| crystal | system | functional | remark | result |
|---|---|---|---|---|
| one Ne atom on free-standing graphene with a divacancy whose 4 rim atoms each carry one H | at the penetration transition state | r²SCAN+rVV10 | - | guest harmonic frequency ω (highest mode, sheet held rigid) 433 cm⁻¹; 2nd highest harmonic wavenumber of the guest with the sheet frozen 386 cm⁻¹; imaginary frequency along the reaction coordinate with the sheet fixed 142 cm⁻¹ |
| individual P atom on a defect-free, free-standing trigonal prismatic (1H) WSe2 monolayer | where the atom lands | r²SCAN+rVV10 | - | guest harmonic frequency ω (highest mode, sheet held rigid) 336 cm⁻¹ |
| individual Se atom on a defect-free, free-standing trigonal prismatic (1H) WS2 monolayer | at the penetration transition state | r²SCAN+rVV10 | bonds of the sheet break open; new bonds form within the sheet | guest harmonic frequency ω (highest mode, sheet held rigid) 323 cm⁻¹; 2nd highest harmonic wavenumber of the guest with the sheet frozen 227 cm⁻¹; 3rd highest harmonic normal-mode frequency of the guest with all host atoms frozen 142 cm⁻¹ |
| one Se atom on free-standing graphene with a divacancy whose 4 rim atoms are replaced by O | at the transition state for passing through | r²SCAN+rVV10 | bonds of the sheet break open | guest harmonic frequency ω (highest mode, sheet held rigid) 357 cm⁻¹; 2nd highest harmonic wavenumber of the guest with the sheet frozen 239 cm⁻¹ |
| one B atom on free-standing monolayer 1H-MoS2 with two S vacancies, one in each face and as close as they can be | where the atom lands | r²SCAN+rVV10 | - | guest harmonic frequency ω (highest mode, sheet held rigid) 653 cm⁻¹; 2nd highest harmonic wavenumber of the guest with the sheet frozen 539 cm⁻¹; 3rd highest harmonic normal-mode frequency of the guest with all host atoms frozen 464 cm⁻¹ |